DFT results

tetragonal BaNaO6SbZr in P4/nmm, no. 129, pair: Ba Na by a learned potential, in random cells that it relaxed and DFT didn't -> ordering energy from a machine-learning potential, with cells relaxed by the potential rather than by DFT 4 meV/atom